First-principles data

The Cr_i defect in beta-silicon nitride (P63/m, no. 176) was studied in r2SCAN with HSE06 band edges (remark: a lower state may be missing; less sure for a partly filled d or f shell; the host's gap may be too narrow), where its (2+/1+) double donor level above the valence band equals 1.77 eV, its (2+/1+) double donor level below the conduction band equals 4.00 eV, its (1+/1-) transition level above the valence band equals 5.11 eV, its (1+/1-) transition level below the conduction band equals 0.65 eV, its (1-/3-) transition level above the valence band equals 5.19 eV and its (1-/3-) transition level below the conduction band equals 0.58 eV. Within binary-encounter-Bethe (BEB) theory on Hartree-Fock orbitals with an ωB97M-V threshold, gaseous Ga(acac) (name: (acetylacetonato)gallium) (remark: not checked against measurements) is found to have a peak electron-impact total ionization cross section (TICS) of 16.4 Å² and an E(σ_max) for electron-impact ionization of 82 eV. the second intermediate in the aqueous cleavage of the Si-O bond of Si(OH)2F-OSi(OH)3 (a cluster model of SiO2) by H3PO4 with H3O⁺ (3 further explicit waters, etchant at 1 mol/L, its parts already together, associative path; at this point: adduct) was studied in ωB97M-V/SMD//B3LYP-D4, where its Si-O Wiberg bond order (bond to the leaving group) equals 0.34, its q_IAO(central Si) equals 1.94 e and its IAO charge on the leaving O equals -0.84 e. Within optB88-vdW//r2SCAN+rVV10, the reaction Ru(tmm)(CO)3 → Ru(tmm)(CO)2* + CO (Ru(tmm)(CO)3 = tricarbonyl(trimethylenemethane)ruthenium) on wurtzite CoO(0001) with 5.7 bridging OH per nm² (a model of native cobalt oxide) (slab cell with a surface area of 1.40 nm²) (remark: r2SCAN+rVV10 missed its lab check on barriers; a lower path may exist; this method nearly closes the oxide's gap) is found to have a transition-state energy relative to the adsorbed state of 1.29 eV and an energy of the transition state with respect to the separated reactants of 0.63 eV.